[B3LYP-D4/C-PCM with 12 explicit outer waters] aqueous [CrO2(C3H3O4)(OH)(H2O)], trigonal bipyramidal, singlet, ligand bound by 1 carboxyl O, protonated at carboxyl O; ligand, in any protonation state: malonate (remark: a species may have a lower form): ⟨r(Cr–O_carboxyl)⟩ = 1.971 Å, average Cr–O(oxo) bond length = 1.568 Å, mean Cr–OH bond distance = 1.789 Å, average Cr–OH₂ bond length = 1.989 Å, number of hydrogen bonds donated to outer-sphere water molecules = 4, number of HOH···solute hydrogen bonds from the outer waters = 4